First-principles data

## Ru(0001) (clean) vs. a-SiO2 (4.1 OH nm⁻²), initial uptake of bis(2,4-dimethylpentadienyl)ruthenium with no inhibitor, precursor at 10 Pa
transition-state theory on optB88-vdW//r2SCAN+rVV10 (no better than guessing on published processes) results
remark: r2SCAN+rVV10 missed its lab check on sticking probabilities; first steps on ideal surfaces, not a film's selectivity; one patch of a glass that a learned potential made; the limits are for a further step that takes 1 s or no time; the slab has a lower form; this approach missed its lab check on selectivity; uptake on Ru(0001) may be too high; uptake on SiO2 is rough
lower bound on log10 of the ratio of uptake rates, Ru(0001) to SiO2, at 150 °C: 0.0
upper end of the range of log10(rate on Ru(0001) / rate on SiO2) for uptake at 150 °C: 6.0